Simulation summary

short-circuited Rh/PbTiO3/Rh heterostructure (tetragonal P4mm film, all layers (001)-oriented), thickness 16 cation planes, TiO2 at the lower interface and PbO at the upper, fcc Rh at the film's in-plane lattice constant, abrupt interfaces, one domain by PBEsol on r2SCAN+rVV10 geometries (remark: not checked against measurements; carriers spilled into the film in r2SCAN+rVV10, so barriers and fields reflect a pinned band edge, not the interface) -> difference in average electron barrier height of the two interfaces (polarization up minus down) 0.53 eV
orthorhombic (Pca2_1) HfO2(001) ferroelectric capacitor with Ti-terminated TiN(111) electrodes at zero bias, 8 cation planes thick, rock-salt TiN strained to fit the film, abrupt single-domain model, polarization counted from cubic fluorite, with 1/2 O added for each outermost cation at its top interface, polarized toward the top interface, planes counted from the interface that the polarization points away from by r2SCAN+rVV10 (remark: not checked against measurements) -> cation–anion polar displacement along the film normal in cation plane 2 0.26 angstrom, cation–anion polar displacement along the film normal in cation plane 3 0.27 angstrom, cation–anion polar displacement along the film normal in cation plane 4 0.28 angstrom, cation–anion polar displacement along the film normal in cation plane 5 0.28 angstrom, cation–anion polar displacement along the film normal in cation plane 6 0.28 angstrom, cation–anion polar displacement along the film normal in cation plane 7 0.27 angstrom
clean Ni(111), surface Ni atom (bonded to H and 9 Ni; level with the adsorbate-free surface's top heavy atom; one of 2 alike) beside reacted EtSH (split into C2H5S (on Ni) and H (on Ni)), 1.20 nm⁻² coverage by PBEsol ΔSCF on r2SCAN+rVV10 geometries (remark: its lab check passed, but had no case like this; other products may be lower; about the mean of a spin-split line) -> Ni 2p3/2 relative binding energy (substrate line set to zero) -0.20 eV
WO2Cl2* → WOCl2* + O* on W-precovered, Si-terminated tetragonal WSi2(112) (18.5 W/nm²), in-plane cell area 1.24 nm² by r2SCAN+rVV10//rev-vdW-DF2 (remark: the same calculation in rev-vdW-DF2 missed its lab check on clean surfaces' barriers; the barrier may be too high, as the path starts above the reactants' lowest state; the surface itself rearranges; the layer is metastable; only an estimate, as no saddle converged; further bonds break past the saddle) -> ETS − E(gas-phase reactant) -7.42 eV
TaN(100) (cubic, clean, distorted), surface N atom (bonded to 4 Ta, and to Al of the adsorbate; 0.2 Å above the adsorbate-free surface's top heavy atom) beside intact adsorbed AlMe2Cl, 0.65 nm⁻² coverage by RPBE ΔSCF on r2SCAN+rVV10 geometries (remark: its lab check passed, but had no case like this; the thin slab distorts; the surface is metastable, as it has a lower form; the slab is probably too thin, so it may be 0.4 eV off) -> N 1s BE (vs. EF, one-point calibration to experiment) 397.82 eV, N 1s relative binding energy (substrate line set to zero) -0.63 eV
clean GaN(10-10) surface, ordered monolayer of the carboxylic acid C8H8O2 (R-COOH → RCOO* + H*, R = benzyl, H* on a surface anion), packing density 2.43 molecules/nm², 2 per supercell by BEEF-vdW on rev-vdW-DF2 geometries (remark: not checked against measurements) -> monolayer formation energy per molecule from the uncoated substrate and the vapor (negative values favorable) -3.48 eV
(001)-oriented polar orthorhombic Hf0.5Zr0.5O2 (space group Pca2_1) between short-circuited (110)-oriented tungsten electrodes, 8 cation planes thick, ordered alloy, bcc W strained to fit the film, abrupt single-domain model, polarization counted from cubic fluorite, with 1/2 O removed for each outermost cation at its top interface, at the top electrode by TASK on r2SCAN+rVV10 geometries (remark: the same calculation in r2SCAN+rVV10 missed its lab check; includes any change in the interface's bonding) -> Φn(P away from electrode) − Φn(P toward electrode) 0.46 eV
gaseous Cr(CO)4(CNMe), name: tetracarbonyl(methyl isocyanide)chromium by ωB97M-V//ωB97X-D3(BJ) (remark: the double hybrid and the other functionals disagree) -> vertical IE 7.04 eV
a P vacancy near the interface of HfO2 on In-terminated InP(001), 4.9 Å into the InP from interface 2, the lower cation-terminated (001) face of InP against HfO2, at a site bonded to 4 In by HISS (remark: one site in one model; a metastable level in HSE06; the same calculation in HSE06 missed its lab check) -> +1/0 trap level above the InP valence band edge 1.33 eV, 0/-1 trap level above the InP valence band edge 0.98 eV
OH adsorbed on hydroxylated α-Al2O3(0001), with 5.1 terminal OH and 5.1 bridging OH per nm², molecularly adsorbed at 0.73 per nm² by HSE06-D3//r2SCAN+rVV10 (remark: not checked against measurements; the gap nearly closes, so it's sensitive to the cell and method; at best metastable, as a reacted form is lower in r2SCAN+rVV10; a bond of the surface opens) -> E_ads (negative for stable adsorption) -0.86 eV
SiH3CH3* dissociating into SiH2CH3* and H* on Ru/Si-terminated RuSi (CsCl type) (110) precovered with 2.1 trimethylenemethane per square nanometre, 0.97 nm² cell, tmm: trimethylenemethane by r2SCAN+rVV10//rev-vdW-DF2 (remark: the same calculation in rev-vdW-DF2 missed its lab check on clean surfaces' barriers) -> reverse reaction barrier with respect to separately adsorbed products 0.69 eV, ETS − E(gas-phase reactant) -1.18 eV, change in transition-state energy from the clean surface, with both energies relative to the gas 0.23 eV
•Si≡C3 defect near the Al2O3/4H-SiC(0001) interface, 0.8 Å into the 4H-SiC from interface 1, the Si face, (0001), of 4H-SiC against Al2O3, total charge 0, reaction: Si• + HCl → Si-Cl + H by r2SCAN+rVV10 (remark: one path at one site in one model; the start was held apart, and is no minimum; not checked against measurements) -> initial-state energy relative to the isolated neutral dangling bond and gas-phase HCl 0.60 eV